Calculated properties

* 5-layer stack of WS2 in AbA CaC BcB CbC BaB stacking, stacking sequence read from the bottom up, capital letters denote anions: LDA (remark: not checked against measurements; the LDA lacks long-range dispersion) interlayer binding energy (per interface) 12.23 meV/Å²
* a 5-layer stack of MoS2 in AbA CaC BcB CaC AbA stacking, sites lettered from the bottom, anions in capitals: r2SCAN+rVV10 (remark: not checked against measurements) interlayer binding energy (per interface) 22.13 meV/Å²
* 3-layer stack of BN in Ab Bc Cb stacking, stacking sequence read from the bottom up, capital letters denote anions: LDA (remark: not checked against measurements; the LDA lacks long-range dispersion) interlayer binding energy (per interface) 10.14 meV/Å²
* a 3-layer stack of WSi2N4 in AbBcBbA CaAbAaC AbBcBbA stacking, sites lettered from the bottom, anions in capitals: r2SCAN+rVV10 (remark: not checked against measurements) interlayer binding energy (per interface) 27.52 meV/Å², electrostatic potential step (vacuum above minus below) 0.0 mV, out-of-plane 2D polarization (positive upward) 0.000 pC/m
* stack of α-In2Se3 (fourfold side up), α-In2Se3 (fourfold side down) and α-In2Se3 (fourfold side down) (bottom to top) in AcBbA BaAcB AbBcA stacking, stacking sequence read from the bottom up, capital letters denote anions: LDA (remark: not checked against measurements; rough, as the gap is nearly or fully closed; the LDA lacks long-range dispersion) interlayer binding energy (per interface) 10.68 meV/Å²
* 5-layer stack of GaS in AbbA BccB AbbA BccB AbbA stacking, stacking sequence read from the bottom up, capital letters denote anions: LDA (remark: not checked against measurements; the LDA lacks long-range dispersion) interlayer binding energy (per interface) 8.46 meV/Å²
* a parallel bilayer of WSe2 sliding from AbA BcB to AbA CaC stacking, sites lettered from the bottom, anions in capitals: optB86b-vdW (remark: not checked against measurements; sensitive to the choice of valence shells) interlayer binding energy 24.60 meV/Å², sliding barrier 15.81 meV per unit cell, sliding barrier per area 1.680 meV/Å², peak interlayer shear stress 447 MPa
* bilayer of α-In2Se3-type Ga2Se3 (fourfold side down) sliding from AbBcA BaAcB to AbBcA CbBaC stacking, stacking sequence read from the bottom up, capital letters denote anions: LDA (remark: not checked against measurements; rough, as the gap is nearly or fully closed; the LDA lacks long-range dispersion) interlayer binding energy (in AbBcA BaAcB stacking) 10.00 meV/Å²
* three-layer MoSe2/WSe2/WSe2 vdW heterostack with MoSe2 at the bottom and stacking order AbA-BaB-AbA, stacking notation starts at the bottom, capitals mark anions, common in-plane lattice imposed on the layers: LDA (remark: not checked against measurements; the LDA lacks long-range dispersion) interlayer binding energy (per interface) 13.49 meV/Å²
* 6-layer stack of H-MoTe2 in AbA BcB CaC AbA BcB CaC stacking, stacking sequence read from the bottom up, capital letters denote anions: LDA (remark: not checked against measurements; the LDA lacks long-range dispersion) interlayer binding energy (per interface) 13.66 meV/Å²
* bilayer of WSSe (Se-W-S from the bottom) on MoSSe (S-Mo-Se from the bottom) sliding from AbA BaB to AbA CbC stacking, stacking notation starts at the bottom, capitals mark anions, common in-plane lattice imposed on the layers: LDA (remark: not checked against measurements; the LDA lacks long-range dispersion) interlayer binding energy (in AbA BaB stacking) 13.58 meV/Å²